Q: What does r2SCAN give for Ti6CrFe5 (Immm)?
A: The Cr magnetic moment is 2.40 μ_B.